First-principles data

[HSE06 hybrid DFT] Pu2SrCs3Br9 (P-3m1): calculated minimum direct band gap = 1.10 eV
[r2SCAN+rVV10 shifted to the HSE06 gap] C13H14O4 (P-1): lowest photon energy with direct absorption coefficient α_dir ≥ 1 μm⁻¹ = 5.94 eV, calculated absorption onset energy minus bandgap = 0.05 eV, lowest photon energy with direct absorption coefficient α_dir ≥ 10 μm⁻¹ = 6.34 eV, 589 nm absorption coefficient due to k-conserving transitions = 0.00 per μm, ideal PCE at 0.5 μm absorber thickness (direct transitions only) = 0.0 %
[r2SCAN meta-GGA] sodium tungstate (Na2WO4) (Fd-3m): average Bader charge of Na = 0.89 e, average Bader charge of W = 2.93 e, average Bader charge of O = -1.18 e
[r2SCAN meta-GGA] PdFeSb6 (C2/m): Fermi-level density of states g(EF) in the presence of SOC = 0.003 per eV per atom